First-principles data

a bilayer of MoSiGeN4 (N-Ge-N-Mo-N-Si-N from the bottom) on WSi2N4 in AbBcBbA AcCbCcA stacking (bottom-up stacking notation, uppercase anions, strained into a commensurate 1×1 cell) was studied in HSE06-D3(BJ) on r2SCAN+rVV10 geometries (remark: not checked against measurements; sensitive to the layer spacing, which this method didn't relax), where its stacking energy relative to AbBcBbA BaAcAaB equals 115.62 meV per unit cell.

a bilayer of MoSiGeN4 (N-Si-N-Mo-N-Ge-N from the bottom) on MoSi2N4 in AbBcBbA AcCbCcA stacking (bottom-up stacking notation, uppercase anions, strained into a commensurate 1×1 cell) was studied in rev-vdW-DF2 (remark: not checked against measurements), where its stacking energy relative to AbBcBbA BaAcAaB equals 78.39 meV per unit cell, its vertical distance between the nearest atomic planes of adjacent layers equals 3.475 Å and its out-of-plane potential difference (top minus bottom, in vacuum) equals -572.5 mV.

Within LDA, a bilayer of MoSiGeN4 (N-Ge-N-Mo-N-Si-N from the bottom) on MoSiGeN4 (N-Si-N-Mo-N-Ge-N from the bottom) midway between AbBcBbA BaAcAaB and AbBcBbA CbBaBbC stacking (stacking listed bottom to top, anions in uppercase) (remark: not checked against measurements) is found to have a stacking energy relative to AbBcBbA BaAcAaB of 30.48 meV per unit cell and a vertical distance between the nearest atomic planes of adjacent layers of 2.987 Å.